First-principles data

- ZrMoO4 (Cmmm, No. 65), (100) face, t_film = 13.4 Å: HSE06 ionisation energy 5.32 eV
- SrCuBiSe3 (P21/m), (010) surface, 8.2 Å film: BEEF-vdW ionisation energy 4.75 eV
- ordered Hf0.2Zr0.8Se2 (C2/m, No. 12), 2D sheet, number of layers: 2: optB88-vdW ionisation energy 5.85 eV
- MnS2 (manganese disulphide) (R-3m, No. 166), 2D sheet, 1 layer thick: r²SCAN+rVV10 ionisation energy 5.99 eV